| Compound | Symmetry | Case | Functional | Remark | Result |
|---|---|---|---|---|---|
| In2GaAlO6 | Cm | +2.4% uniaxial strain along [100] | GGA-PBE | - | strain energy 1.813 meV atom⁻¹; longitudinal stress in uniaxial tension (+) or compression (−) 2.129 GPa |
| CdHg5S6 | Pm | -2.25% biaxial strain in the (001) plane, other dimensions held | GGA-PBE | doubtful | strain energy 10.37 meV atom⁻¹ |
| hexagonal Laves phase Fe2Nb | - | +2% biaxial strain in (0001), no Poisson relaxation | GGA-PBE | doubtful | strain energy 12.37 meV atom⁻¹ |
| Al3GaIn2As6 | Cm | +2% (010) biaxial strain | GGA-PBE | - | strain energy 7.689 meV atom⁻¹; direction-averaged in-plane stress σip (positive for tension) 2.396 GPa |
| ordered W0.5Mo0.5Al5 | P312 | ε = +2% along [11-20], all other strain components zero | EAM (force field) | - | strain energy 1.948 meV atom⁻¹; longitudinal stress in uniaxial tension (+) or compression (−) 1.650 GPa |
| cubic strontium titanium trioxide | - | ε = +1.5% along [111], all other strain components zero | rigid-ion Morse (force field) | - | strain energy 2.781 meV atom⁻¹; longitudinal stress in uniaxial tension (+) or compression (−) 4.860 GPa |
| NbTaLi2O6 | R3 | [0001] axis strained uniaxially by -3% | PET-OMat-S (machine-learned potential) | - | strain energy 6.028 meV atom⁻¹; longitudinal stress in uniaxial tension (+) or compression (−) -5.803 GPa |
| Si3CSn2 | P3m1 | +4.5% biaxial strain in the (0001) plane, other dimensions held | PET-OMat-S (machine-learned potential) | - | strain energy 41.64 meV atom⁻¹; direction-averaged in-plane stress σip (positive for tension) 6.356 GPa |
| SnGeBi4Se8 | - | ultrathin sheet, strained +2% along both in-plane axes | r²SCAN | - | strain energy 4.871 meV atom⁻¹; avg. in-plane σ2D (tension > 0) 1.915 N/m |
| Ge7Si5 | Cm | -3.6% (001) biaxial strain | PET-OMat-S (machine-learned potential) | - | strain energy 27.65 meV atom⁻¹; direction-averaged in-plane stress σip (positive for tension) -5.737 GPa |
| cubic tungstia | - | +1% (001) biaxial strain | GGA-PBE | - | strain energy 5.344 meV atom⁻¹; direction-averaged in-plane stress σip (positive for tension) 6.049 GPa |
| GeCrTe3 | - | sheet, +3.6% biaxial strain in its plane | MACE-MPA-0 (machine-learned potential) | - | strain energy 20.68 meV atom⁻¹; avg. in-plane σ2D (tension > 0) 2.033 N/m |